DFT results

| crystal | space group | method | result |
|---|---|---|---|
| YZrC2 | P4/mmm, tetragonal | PBEsol | Debye temperature (elastic) 598.5 K |
| Zn2CdHgS3Se | Pm, monoclinic | Stillinger-Weber (force field) | shear modulus (VRH average) 31.43 GPa; E_VRH 82.11 GPa; highest Gamma-point phonon wavenumber of the calculated cell 436.7 cm-1; Cd3HgS3Se–Zn3HgS3Se mixing energy (Pm endmembers as reference) 2.346 meV atom⁻¹; polycrystalline Poisson's ratio ν (Hill average) 0.306; polycrystalline longitudinal sound velocity 4.500 km/s |